Task: estimate the DFT-r2SCAN result for LiBa2OsO6 (Fm-3m).
Answer: energy cost of O2 loss 4.91 eV per molecule and mass of O2 liberated in step 1 per unit mass of starting material 9.9 %

Q: What does DFT-r2SCAN give for CuSO4 (P21/m)?
A: The energy cost of O2 loss is 3.34 eV per molecule and the mass of O2 liberated in step 1 per unit mass of starting material is 40.1 %.

Q: What does r2SCAN+U give for Na4FeO5 (I4) (remark: the crystal is unstable)?
A: The energy cost of O2 loss is -0.29 eV per molecule.

Q: What does r2SCAN+U give for Fe4LaSr3O12 (R-3c)?
A: The energy cost of O2 loss is 1.39 eV per molecule and the mass of O2 liberated in step 1 per unit mass of starting material is 2.0 %.

Q: What does DFT-r2SCAN give for Ag2SrO4 (I41/a)?
A: The energy cost of O2 loss is 0.93 eV per molecule and the mass of O2 liberated in step 1 per unit mass of starting material is 4.4 %.

Task: estimate the DFT-r2SCAN result for K3VO8 (I-42m) (remark: the crystal is unstable).
Answer: energy cost of O2 loss -1.35 eV per molecule

Q: What does DFT-PBE give for Na5IO6 (C2/m) (species: O2, start: crystal)?
A: The energy cost of O2 loss is 2.82 eV per molecule and the mass of O2 liberated in step 1 per unit mass of starting material is 18.9 %.

Q: What does DFT-r2SCAN give for KGeIO6 (P312) (remark: the crystal is unstable)?
A: The energy cost of O2 loss is -0.06 eV per molecule.

Task: estimate the DFT-r2SCAN result for Ag2CaO4 (I41/a).
Answer: energy cost of O2 loss 0.82 eV per molecule and mass of O2 liberated in step 1 per unit mass of starting material 8.0 %

Task: estimate the DFT-r2SCAN result for TlRbO2 (R-3m).
Answer: energy cost of O2 loss 2.49 eV per molecule and mass of O2 liberated in step 1 per unit mass of starting material 5.0 %

Task: estimate the r2SCAN+U result for Co4SrBa3O12 (Pmm2) (remark: the crystal is unstable).
Answer: energy cost of O2 loss 1.35 eV per molecule

Q: What does DFT-r2SCAN give for RhLi2O3 (C2/m)?
A: The energy cost of O2 loss is 3.06 eV per molecule and the mass of O2 liberated in step 1 per unit mass of starting material is 2.9 %.